Calculations on AuCsCl4 (space group C2/c, No. 15) with the Bethe-Salpeter equation for an X-ray absorption spectrum (on r2SCAN's bands) (remark: at one of Cl's 2 sites) yield a σ_abs at the first Cl K-edge XAS peak (BSE) of 0.19 Mb.
Calculations on Sb3O4Cl (space group P2/c) with the Bethe-Salpeter equation for an X-ray absorption spectrum (on r2SCAN's bands) yield a σ_abs at the first Cl K-edge XAS peak (BSE) of 0.20 Mb.
Calculations on DyICl2 (space group C2/m) with the Bethe-Salpeter equation for an X-ray absorption spectrum (on r2SCAN's bands) yield a σ_abs at the first Cl K-edge XAS peak (BSE) of 0.13 Mb.
Calculations on PbBa3Cl4F4 (space group P4mm, No. 99) (element: Cl, site: Cl2) with the Bethe-Salpeter equation for an X-ray absorption spectrum (on r2SCAN's bands) (remark: at one of Cl's 4 sites) yield a σ_abs at the first Cl K-edge XAS peak (BSE) of 0.30 Mb.
Calculations on Na2TlCl3 (space group P-3m1) with the Bethe-Salpeter equation for an X-ray absorption spectrum (on r2SCAN's bands) (remark: at one of Cl's 2 sites) yield a σ_abs at the first Cl K-edge XAS peak (BSE) of 0.10 Mb.